Computed values

[HSE06] silicon (Si), Zrᵢ defect, ground-state structure at each charge state q (remark: the spin is unsure): minimum principal component of the elastic dipole tensor for q = 0 (positive = expansive) = 7.6 eV, median of the three elastic dipole tensor eigenvalues for the defect with charge 0 (positive when the crystal tends to expand) = 8.2 eV, largest principal value of the elastic dipole tensor in charge state 0 (positive for lattice expansion) = 8.2 eV